formula, case, method, remark, initial-state Ga 1s binding energy relative to the average for gallium in the defect-free film [eV], "Ga 1s binding energy shift without final-state effects, relative to the same atom in the absence of the defect [eV]"
InGaZnO₄ with an amorphous structure, "Ga atom (neighbours O at 1.89, 1.90, 1.98 and 2.08 Å; H at 1.69 Å; nearest metal Ga at 3.09 Å; 1.69 Å from the defect) at an O vacancy holding two H (charge +2; as one H on metal and a hydroxyl; the missing O was bonded to 1 In and 2 Ga; nearest metals Ga at 1.9 Å, Ga at 2.1 Å, In at 2.3 Å, Zn at 2.9 Å and Zn at 3.1 Å)", r²SCAN, "not checked against measurements; a learned potential made the glass; includes a lasting rearrangement of the glass; without the cell's charged background, about 0.2 eV higher per unit of positive charge; with the core hole its sign may differ", 0.53, 0.30